Calculated properties

V_OH defect (one H inside an O vacancy) in a-In-Ga-Zn-O with In:Ga:Zn = 2:3:1 | HISS (remark: a learned potential made the glass; not checked against measurements; leaves out levels buried in the valence band; some of its traps are shallow in r2SCAN, and may ionise in a larger cell) | inter-site standard deviation of the occupied defect-state Kohn-Sham eigenvalue, charge -1 0.48 eV
oxygen vacancy in amorphous In–Zn–O (In:Zn = 1:2) | DFT-HSE06 (remark: a learned potential made the glass; probably too shallow; leaves out levels buried in the valence band; some of its traps are shallow in r2SCAN, and may ionise in a larger cell) | inter-site standard deviation of the occupied defect-state Kohn-Sham eigenvalue, charge 0 0.38 eV
interstitial H in amorphous In-Ga-Zn oxide (In:Ga:Zn = 1:4:1) | DFT-r2SCAN (remark: a learned potential made the glass; not checked against measurements; leaves out levels buried in the valence band; some of its traps are shallow in r2SCAN, and may ionise in a larger cell) | standard deviation over sites of the filled Kohn-Sham defect level (charge -1, as a hydroxyl beside two trapped electrons) 0.32 eV
an O vacancy holding one H in amorphous In-Zn oxide (In:Zn = 1:3) | DFT-r2SCAN (remark: a learned potential made the glass; not checked against measurements; leaves out levels buried in the valence band; some of its traps are shallow in r2SCAN, and may ionise in a larger cell) | inter-site standard deviation of the occupied defect-state Kohn-Sham eigenvalue, charge -1 0.22 eV
vacant O site in amorphous In–Ga–Zn oxide (In:Ga:Zn = 1:2:1) | DFT-HSE06 (remark: a learned potential made the glass; probably too shallow; leaves out levels buried in the valence band) | inter-site standard deviation of the occupied defect-state Kohn-Sham eigenvalue, charge 0 0.33 eV
V_OH defect (one H inside an O vacancy) in a-In-Ga-Zn-O with In:Ga:Zn = 10:1:1 | DD-PBE0 (remark: a learned potential made the glass; not checked against measurements; leaves out levels buried in the valence band; some of its traps are shallow in r2SCAN, and may ionise in a larger cell) | inter-site standard deviation of the occupied defect-state Kohn-Sham eigenvalue, charge -1 0.31 eV
vacant O site in amorphous In–Ga–Zn oxide (In:Ga:Zn = 2:1:1) | HSE06 (relaxed in HSE06) (remark: a learned potential made the glass; probably too shallow; leaves out levels buried in the valence band; some of its traps are shallow in r2SCAN, and may ionise in a larger cell) | inter-site standard deviation of the occupied defect-state Kohn-Sham eigenvalue, charge 0 0.31 eV
vacant O site in amorphous In–Ga–Zn oxide (In:Ga:Zn = 1:3:6) | DFT-r2SCAN (remark: a learned potential made the glass; probably too shallow; leaves out levels buried in the valence band; some of its traps are shallow in r2SCAN, and may ionise in a larger cell) | inter-site standard deviation of the occupied defect-state Kohn-Sham eigenvalue, charge 0 0.33 eV
V_OH defect (one H inside an O vacancy) in a-In-Ga-Zn-O with In:Ga:Zn = 1:1:2 | DFT-r2SCAN (remark: a learned potential made the glass; not checked against measurements; leaves out levels buried in the valence band; some of its traps are shallow in r2SCAN, and may ionise in a larger cell) | inter-site standard deviation of the occupied defect-state Kohn-Sham eigenvalue, charge -1 0.28 eV
V_OH defect (one H inside an O vacancy) in a-In-Ga-Zn-O with In:Ga:Zn = 5:1:3 | DFT-r2SCAN (remark: a learned potential made the glass; not checked against measurements; leaves out levels buried in the valence band; some of its traps are shallow in r2SCAN, and may ionise in a larger cell) | inter-site standard deviation of the occupied defect-state Kohn-Sham eigenvalue, charge -1 0.22 eV
missing oxygen atom in a low-density amorphous InGaZnO₄ network of 5.24 g/cm³ | DFT-HSE06 (remark: a learned potential made the glass; probably too shallow; leaves out levels buried in the valence band) | inter-site standard deviation of the occupied defect-state Kohn-Sham eigenvalue, charge 0 0.25 eV
H-occupied O vacancy in amorphous Ga-Zn oxide with Ga:Zn = 1:1 | DFT-r2SCAN (remark: a learned potential made the glass; not checked against measurements; leaves out levels buried in the valence band; some of its traps are shallow in r2SCAN, and may ionise in a larger cell) | inter-site standard deviation of the occupied defect-state Kohn-Sham eigenvalue, charge -1 0.42 eV